Computed values

r²SCAN+rVV10 gives S$_\text{N}$ (site 3 of 4) in rhombohedral Ti$_{7}$C$_{3}$N$_{4}$ (space group R3m) (25% S) a density of states within about 0.4 eV of the Fermi energy of 0.354 states/eV per atom.

DFT-LDA gives tetragonal Si$_{8}$Ge$_{3}$C$_{5}$ (space group I$\bar{4}$m2) a density of states within about 0.4 eV of the Fermi energy of 0.163 states/eV per atom.

DFT (PBE) gives hexagonal CaCuP (space group P6$_{3}$/mmc) a density of states within about 0.4 eV of the Fermi energy of 0.118 states/eV per atom.

LAK gives rocksalt WC a density of states within about 0.4 eV of the Fermi energy of 0.469 states/eV per atom.

DFT-LDA gives neutral Pd$_\text{Ti}$ in rhombohedral TiMnPd$_{2}$Sb$_{2}$ (space group R3m) (24-atom cell) a density of states within about 0.4 eV of the Fermi energy of 0.411 states/eV per atom, a spin polarization P close to the Fermi level of 42.51 %, a net magnetic moment of the simulation cell (spin only) of 16.02 μ_B and a maximum site-projected spin moment of 3.799 μ_B.

DFT (PBEsol) predicts that neutral V$_\text{Mn}$ (next to 1 As, 4 Cu and 4 Sb) in tetragonal Cu$_{2}$Mn$_{2}$AsSb (space group P4mm) (24-atom cell) (remark: not the ground state) has a density of states within about 0.4 eV of the Fermi energy of 0.563 states/eV per atom, a spin polarization P close to the Fermi level of -28.09 %, a net magnetic moment of the simulation cell (spin only) of 25.38 μ_B and a maximum site-projected spin moment of 3.557 μ_B.

DFT (PBE) gives C substituting for N (next to 4 Hf and 2 Zr) in HfZrN2 (space group Pmma) (1 in 16) a density of states within about 0.4 eV of the Fermi energy of 0.245 states/eV per atom.

AM05 gives Sb$_\text{Sn}$ (14-fold site) in tetragonal Ni$_{4}$AgCuSn$_{2}$ (space group P4/mmm) (25% Sb) a density of states within about 0.4 eV of the Fermi energy of 0.593 states/eV per atom.

DFT (PBE) gives Sc$_\text{Zr}$ in cubic Ba$_{2}$ZrTaO$_{6}$ (space group Fm$\bar{3}$m) (1 in 4) (remark: doubtful) a density of states within about 0.4 eV of the Fermi energy of 0.164 states/eV per atom.

DFT (PBE) gives neutral V$_\text{Zr}$ in trigonal ZrTa$_{2}$C$_{3}$ (space group P$\bar{3}$m1) (24-atom cell) a density of states within about 0.4 eV of the Fermi energy of 0.253 states/eV per atom.

DFT (PBEsol) gives Cl$_\text{N}$ in TiN (1 in 16) a density of states within about 0.4 eV of the Fermi energy of 0.419 states/eV per atom.

r²SCAN+D3(BJ) gives Cl substituting for Te in Hf2S2SeTe (space group P3m1) (1 in 4) a density of states within about 0.4 eV of the Fermi energy of 0.276 states/eV per atom.

DFT (PBEsol) gives Ga substituting for Al (next to 8 Al, 2 Nb and 2 Ta) in TaNbAl6 (space group C2/m) (1 in 18) a density of states within about 0.4 eV of the Fermi energy of 0.169 states/eV per atom.

DFT (PBEsol) gives As$_\text{P}$ (next to 3 Al and 1 In) in trigonal In$_{2}$AlN$_{2}$P (space group P3m1) (1 in 6) a density of states within about 0.4 eV of the Fermi energy of 0.080 states/eV per atom.

rev-vdW-DF2 predicts that Cl$_\text{Te}$ (site 1 of 6) in monoclinic W$_{3}$MoS$_{2}$Te$_{6}$ (space group Pm) (8.33% Cl) (remark: doubtful: a reported test of magnetic order or of stability may not show what is said of it) has a density of states within about 0.4 eV of the Fermi energy of 0.270 states/eV per atom.

DFT (PBEsol) gives orthorhombic ZrPtGe$_{2}$ (space group Pmn2$_{1}$) a density of states within about 0.4 eV of the Fermi energy of 0.373 states/eV per atom.

DFT (PBE) predicts that trigonal ScHf$_{2}$C$_{3}$ (space group P$\bar{3}$m1) has a density of states within about 0.4 eV of the Fermi energy of 0.323 states/eV per atom.

WC gives rhombohedral ZrTiC$_{2}$ (space group R$\bar{3}$m) a density of states within about 0.4 eV of the Fermi energy of 0.172 states/eV per atom.

r²SCAN+SOC gives Sb$_\text{S}$ (site 6 of 10) in a sheet of Hf$_{2}$ZrNb$_{2}$S$_{10}$ (10% Sb) a density of states within about 0.4 eV of the Fermi energy of 0.307 states/eV per atom.

vdW-DF-cx predicts that B$_\text{Si}$ (site 1 of 3) in monoclinic CSi$_{5}$ (space group C2/m) (2.5% B) has a density of states within about 0.4 eV of the Fermi energy of 0.098 states/eV per atom.

SCAN gives Pd substituting for Ru in Ru2CoNiAl4 (space group R-3m) (1 in 8) a density of states within about 0.4 eV of the Fermi energy of 0.249 states/eV per atom.

DFT (PBE) predicts that neutral V$_\text{Zr}$ in hexagonal ZrNbN$_{2}$ (space group P$\bar{6}$m2) (36-atom cell) has a density of states within about 0.4 eV of the Fermi energy of 0.313 states/eV per atom.

optB88-vdW predicts that RuCuAl3 (space group I4mm) (remark: doubtful) has a density of states within about 0.4 eV of the Fermi energy of 0.290 states/eV per atom.

DFT (PBE) gives neutral In$_\text{Li}$ (next to 4 Ir and 4 Li) in cubic Li$_{2}$IrIn (space group F$\bar{4}$3m) (32-atom cell) a density of states within about 0.4 eV of the Fermi energy of 0.334 states/eV per atom.

DFT (PBE) gives pyrite-type NiS2 (space group Pa-3) a density of states within about 0.4 eV of the Fermi energy of 0.721 states/eV per atom.

DFT-LDA predicts that Sn$_\text{Ti}$ (site 2 of 2) in orthorhombic Zr$_{3}$Ti$_{4}$N$_{7}$ (space group Immm) (12.5% Sn) has a density of states within about 0.4 eV of the Fermi energy of 0.395 states/eV per atom.

PBE+D3(BJ) predicts that As$_\text{Te}$ (site 8 of 8) in monoclinic WMo$_{2}$SnTe$_{8}$ (space group Pm) (1 in 16) has a density of states within about 0.4 eV of the Fermi energy of 0.472 states/eV per atom.

DFT (r2SCAN) gives Al$_\text{Ir}$ in orthorhombic TiIrO$_{4}$ (space group Cmmm) (1 in 4) a density of states within about 0.4 eV of the Fermi energy of 0.343 states/eV per atom.

DFT (PBE) gives C$_\text{Si}$ in orthorhombic Pd$_{2}$SiGe (space group Pmc2$_{1}$) (1 in 8) a density of states within about 0.4 eV of the Fermi energy of 0.287 states/eV per atom.

WC gives neutral Si$_\text{Se}$ in a sheet of HgSiCSe (under +1.5% of biaxial strain in its plane, 36-atom cell) a density of states within about 0.4 eV of the Fermi energy of 0.294 states/eV per atom.

DFT (PBE) gives neutral V$_\text{Si}$ (site 2 of 2) in orthorhombic NbTi$_{3}$Si$_{4}$ (space group Pmmm) (32-atom cell) a density of states within about 0.4 eV of the Fermi energy of 0.654 states/eV per atom.

DFT (PBEsol) gives S$_\text{C}$ in rhombohedral TiTaC$_{2}$ (space group R$\bar{3}$m) (7.14% S) a density of states within about 0.4 eV of the Fermi energy of 0.309 states/eV per atom.